DFT results

When the Mo/o-ZrO2/Mo stack in short circuit ((001)-oriented Pca2_1 film, (110)-oriented metal) (8 cation planes thick, bcc Mo strained to fit the film, abrupt single-domain model, polarization counted from cubic fluorite, with 1/2 H added for each outermost cation at its top interface, polarized away from the top interface, at the interface that the polarization points away from) is calculated with r2SCAN+rVV10 (remark: not checked against measurements), the number of contacts per unit area between film Zr and electrode Mo atoms is 27.5 per nm², the shortest distance from a film zirconium atom to an electrode molybdenum atom is 2.98 Å and the mean interfacial bond length between film Zr and electrode Mo is 3.46 Å.